{"compound": "CSi8Sn", "space_group": "Cm", "method": "PBEsol", "elastic Debye temperature [K]": 527.0}
{"compound": "Cu2IrNi", "space_group": "P4mm", "method": "PBEsol", "elastic Debye temperature [K]": 382.8}
{"compound": "Ga4Ir2Sc3", "space_group": "C2/m", "method": "PBEsol", "elastic Debye temperature [K]": 332.1}
{"compound": "Ba2MgSn2", "space_group": "C2/m", "method": "PET-OMat-S (machine-learned potential)", "elastic Debye temperature [K]": 195.7}